A (010)-oriented surface of monoclinic Zr2FeSi2 (No. 12) (slab thickness = 5.8 Å) was studied in DFT (r2SCAN), where its D(E) averaged from about 0.2 eV below to about 0.2 eV above EF equals 0.593 states/eV per atom, its spin polarization near EF equals -20.71 % and its maximum site-projected spin moment equals 2.629 μ_B.
A (100)-oriented surface of orthorhombic HfZrSn (No. 62) (slab thickness = 11.7 Å) was studied in optB88-vdW, where its D(E) averaged from about 0.2 eV below to about 0.2 eV above EF equals 1.113 states/eV per atom.
A (110)-oriented surface of tetragonal Ta3W5 (No. 123) (slab thickness = 9.0 Å) was studied in hybrid DFT (HSE06) (remark: doubtful), where its D(E) averaged from about 0.2 eV below to about 0.2 eV above EF equals 0.502 states/eV per atom.
Within PBEsol+SOC, Cr2FeAl (F-43m) (remark: doubtful) is found to have a D(E) averaged from about 0.2 eV below to about 0.2 eV above EF of 0.755 states/eV per atom, a maximum site-projected spin moment of 1.141 μ_B and a magnitude of the largest atomic orbital magnetic moment of 0.026 μ_B.
hexagonal GaAl5 (No. 187) was studied in DFT-PBEsol (remark: doubtful), where its D(E) averaged from about 0.2 eV below to about 0.2 eV above EF equals 0.375 states/eV per atom.
Within MS-B86bl, rhombohedral Sr2P (No. 166) is found to have a D(E) averaged from about 0.2 eV below to about 0.2 eV above EF of 0.467 states/eV per atom and an average Fermi velocity of 3.747 10⁵ m/s.
Sc3Sb2S (P-3m1) was studied in r²SCAN+SOC, where its D(E) averaged from about 0.2 eV below to about 0.2 eV above EF equals 0.334 states/eV per atom.
Within HSEsol, a (110)-oriented surface of tetragonal TiV2 (No. 139) (slab thickness = 4.3 Å) is found to have a D(E) averaged from about 0.2 eV below to about 0.2 eV above EF of 1.066 states/eV per atom.
Within DFT-PBEsol, orthorhombic Ti2TaSi6 (No. 21) is found to have a D(E) averaged from about 0.2 eV below to about 0.2 eV above EF of 0.297 states/eV per atom, a Hill shear modulus of 141.5 GPa, a VRH Young's modulus of 331.9 GPa, a ν (Hill average) of 0.173, an isotropic aggregate VP of 7.802 km/s and a transverse acoustic velocity vT in polycrystalline form of 4.905 km/s.
A (100)-oriented surface of tetragonal Ni3Fe (No. 129) (slab thickness = 4.9 Å) was studied in hybrid DFT (HSE06), where its D(E) averaged from about 0.2 eV below to about 0.2 eV above EF equals 0.321 states/eV per atom, its spin polarization near EF equals -26.59 % and its maximum site-projected spin moment equals 3.201 μ_B.
rhombohedral TaMo6 (No. 148) was studied in WC, where its D(E) averaged from about 0.2 eV below to about 0.2 eV above EF equals 0.526 states/eV per atom.
The (001) surface of CrCoP (Pnma) (6.6 Å film) was studied in vdW-DF-C09, where its D(E) averaged from about 0.2 eV below to about 0.2 eV above EF equals 0.772 states/eV per atom, its spin polarization near EF equals 18.81 % and its maximum site-projected spin moment equals 2.796 μ_B.
orthorhombic MgScZn3 (No. 63) was studied in OFR2, where its D(E) averaged from about 0.2 eV below to about 0.2 eV above EF equals 0.528 states/eV per atom.
A thin (110)-oriented layer of Ti3TaNb (film thickness ~10 Å, plane indexed on the ordered lattice, Hf replacing the outermost Nb atoms) was studied in optB86b-vdW, where its D(E) averaged from about 0.2 eV below to about 0.2 eV above EF equals 1.614 states/eV per atom.
A thin (11-20)-oriented layer of BaSrF2 (thickness: approx. 9 Å, indexing: ordered cell) was studied in DFT-PBEsol, where its D(E) averaged from about 0.2 eV below to about 0.2 eV above EF equals 0.332 states/eV per atom.
Within MS-B86bl, cubic TiTaNbIr (No. 216) is found to have a D(E) averaged from about 0.2 eV below to about 0.2 eV above EF of 0.765 states/eV per atom and an average Fermi velocity of 3.857 10⁵ m/s.
The (100) surface of Pd2Au8Ag (C2/m) (14.0 Å film) was studied in HISS (remark: doubtful), where its D(E) averaged from about 0.2 eV below to about 0.2 eV above EF equals 0.254 states/eV per atom.
Within DFT (r2SCAN), a (110)-oriented surface of tetragonal TiRh5Ga4 (No. 123) (slab thickness = 6.2 Å) is found to have a D(E) averaged from about 0.2 eV below to about 0.2 eV above EF of 0.576 states/eV per atom.
Within HSE12s, a (101)-oriented surface of tetragonal PtAu (No. 129) (slab thickness = 10.6 Å) is found to have a D(E) averaged from about 0.2 eV below to about 0.2 eV above EF of 0.400 states/eV per atom.
tetragonal FePt5 (No. 123) was studied in DFT (r2SCAN), where its D(E) averaged from about 0.2 eV below to about 0.2 eV above EF equals 1.183 states/eV per atom, its spin polarization near EF equals -11.31 % and its maximum site-projected spin moment equals 3.275 μ_B.
rhombohedral Ba2CaAu (No. 160) was studied in DFT-PBEsol, where its D(E) averaged from about 0.2 eV below to about 0.2 eV above EF equals 1.146 states/eV per atom and its average Fermi velocity equals 2.201 10⁵ m/s.
Within vdW-DF2, a (100)-oriented surface of orthorhombic TiNb3Ga2 (No. 65) (slab thickness = 10.7 Å) is found to have a D(E) averaged from about 0.2 eV below to about 0.2 eV above EF of 0.894 states/eV per atom.
The (100) surface of Sc2Cu2In (P4/mbm) (7.1 Å film) was studied in DFT-PBEsol (remark: doubtful), where its D(E) averaged from about 0.2 eV below to about 0.2 eV above EF equals 0.997 states/eV per atom.
rhombohedral MgSc2Hf (No. 166) was studied in TM, where its D(E) averaged from about 0.2 eV below to about 0.2 eV above EF equals 1.298 states/eV per atom and its average Fermi velocity equals 1.837 10⁵ m/s.
The (100) surface of Cu2NiAsS4 (I-42m) (5.2 Å film) was studied in DFT-PBEsol, where its D(E) averaged from about 0.2 eV below to about 0.2 eV above EF equals 0.396 states/eV per atom.
Within OFR2, a (110)-oriented surface of tetragonal Pd2GeSi (No. 99) (slab thickness = 14.5 Å) is found to have a D(E) averaged from about 0.2 eV below to about 0.2 eV above EF of 0.239 states/eV per atom.
A (0001)-oriented surface of hexagonal VPt3 (No. 194) (slab thickness = 8.9 Å) was studied in hybrid DFT (HSE06), where its D(E) averaged from about 0.2 eV below to about 0.2 eV above EF equals 0.512 states/eV per atom, its spin polarization near EF equals 28.62 % and its maximum site-projected spin moment equals 2.005 μ_B.
Within BEEF-vdW, a (101)-oriented surface of tetragonal Sr5Mg4Zn (No. 123) (slab thickness = 8.0 Å) (remark: doubtful) is found to have a D(E) averaged from about 0.2 eV below to about 0.2 eV above EF of 1.264 states/eV per atom.
Within DFT-PBEsol, the (010) surface of MgPt2Si2 (C2/m) (13.7 Å film) is found to have a D(E) averaged from about 0.2 eV below to about 0.2 eV above EF of 0.320 states/eV per atom.
Within WC, the (110) surface of TiMnRuAl (F-43m) (6.3 Å film) is found to have a D(E) averaged from about 0.2 eV below to about 0.2 eV above EF of 0.888 states/eV per atom, a spin polarization near EF of -21.46 % and a maximum site-projected spin moment of 3.226 μ_B.
Within DFT-PBEsol, a thin (11-20)-oriented layer of InGa4Bi (≈7-Å-thick layer) (remark: doubtful) is found to have a D(E) averaged from about 0.2 eV below to about 0.2 eV above EF of 0.411 states/eV per atom.
Within DFT (LDA), the (11-20) surface of MgAu2ZnAl (P3m1) (8.9 Å film) (remark: doubtful) is found to have a D(E) averaged from about 0.2 eV below to about 0.2 eV above EF of 0.290 states/eV per atom.